First-principles data

When Sb2Se [I41/amd, No. 141] is calculated with PBEsol, the formation energy is -0.09 eV/atom.

When a sheet of HfSnSe4 is calculated with LDA (remark: doubtful: it includes the strain energy of another functional's geometry), the formation energy is -0.72 eV/atom.

When Ni3Au3Sn2 [R-3m, No. 166] is calculated with r²SCAN+rVV10 (remark: doubtful: it includes the strain energy of another functional's geometry), the formation energy is -0.01 eV/atom.

We ran PBE on GaBO2S [Ima2, No. 46] (remark: doubtful: it includes the strain energy of another functional's geometry) and found that its formation energy is -1.48 eV/atom.

When Ca2YCP [P4/mmm, No. 123] is calculated with PBEsol, the formation energy is -0.46 eV/atom.

We ran PBE+D3(BJ) on Ga4Al2P3As3 [Cm, No. 8] (remark: doubtful: it includes the strain energy of another functional's geometry) and found that its formation energy is -0.38 eV/atom.

When CaLaNi2S6 [Fm-3m, No. 225] is calculated with PBEsol, the formation energy is -0.92 eV/atom.

When TiBiFe2O6 [C2/m, No. 12] is calculated with r²SCAN (remark: not the ground state; doubtful: it includes the strain energy of another functional's geometry), the formation energy is -1.54 eV/atom.

We ran PBEsol on MgNi3O4 [R-3m, No. 166] and found that its formation energy is -1.25 eV/atom.

When Cd2SbCl [R-3m, No. 166] is calculated with PBE, the formation energy is -0.29 eV/atom.

When Ag3In [P-3m1] is calculated with vdW-DF, the formation energy is 0.06 eV/atom.

When ScNbO4 [P21] is calculated with SevenNet-l3i5 (machine-learned potential), the formation energy is -2.97 eV/atom.

When ordered TlCl0.5I0.5 [Amm2, No. 38] is calculated with PBEsol, the formation energy is -0.82 eV/atom.

When ordered AlSb0.75P0.25 [P-43m, No. 215] is calculated with optB88-vdW, the formation energy is -0.36 eV/atom.

When Ba2CoTaO6 [P4/mmm, No. 123] is calculated with revPBE (remark: doubtful: it includes the strain energy of another functional's geometry), the formation energy is -2.30 eV/atom.

When ordered Sc0.8Al0.2N [C2/m, No. 12] is calculated with r²SCAN+rVV10, the formation energy is -2.05 eV/atom.

We ran SevenNet-l3i5 (machine-learned potential) on Ba2ZrSnO6 [P4/mmm] and found that its formation energy is -2.73 eV/atom.

When ordered PbS0.5Se0.5 [R3m, No. 160] is calculated with LDA, the formation energy is -0.32 eV/atom.

When GePb5C2 [R3m] is calculated with PET-MAD-S 1.6 (machine-learned potential), the formation energy is 0.79 eV/atom.

When TlAu7O4 [C2/m] is calculated with r²SCAN, the formation energy is -0.08 eV/atom.

We ran PBEsol on RbLaTi2S6 [P4/mmm, No. 123] and found that its formation energy is -1.51 eV/atom.

We ran r²SCAN+D3(BJ) on ordered TiReS0.5Se3.5 [P3m1, No. 156] and found that its formation energy is -0.70 eV/atom.

We ran PET-OMAD-S (machine-learned potential) on B2PN [P-4m2] and found that its formation energy is -0.38 eV/atom.

We ran r²SCAN on LuIn3 [Pm-3m, No. 221] and found that its formation energy is -0.43 eV/atom.